GGA-PBEsol gives ordered In0.4Ga0.6P (R3m) a B0 of 75 GPa. SevenNet-0 (machine-learned potential) gives cobalt aluminum silicide (Co5Al4Si) (P4/mmm) a B0 of 199 GPa. MACE-MPA-0 (machine-learned potential) gives zirconium manganese boride (ZrMn2B4) (Imm2) (remark: doubtful: it relaxed to a cell whose proportions differ from the given one's by over 8%) a B0 of 236 GPa. PET-OMat-S (machine-learned potential) gives barium aluminum gallium selenide (Ba2Al3GaSe8) (Pm) a B0 of 26 GPa. GGA-PBEsol gives yttrium copper silicide (Y2Cu3Si) (R-3m) a B0 of 105 GPa. MACE-MPA-0 (machine-learned potential) gives the Y-Ag-Ga compound Y4AgGa (P4/mmm) a B0 of 50 GPa. PET-MAD-S 1.6 (machine-learned potential) predicts that Na2Mg2AsSb (P4mm) has a B0 of 33 GPa. MACE-MPA-0 (machine-learned potential) predicts that lithium iron silicide (LiFe2Si) (Fm-3m) has a B0 of 130 GPa. GGA-PBEsol predicts that magnesium silver gallium selenide (MgAgGaSe3) (Cm) has a B0 of 54 GPa. PET-OMAD-S (machine-learned potential) predicts that ordered RuGa0.5Al0.5 (P4/mmm) has a B0 of 207 GPa. PET-MAD-S 1.6 (machine-learned potential) gives HfTi2Te3H6 (Cm) a B0 of 70 GPa. HSE06 gives the Sc-Ti-Au-Ga compound ScTiAuGa (P4mm) a B0 of 114 GPa.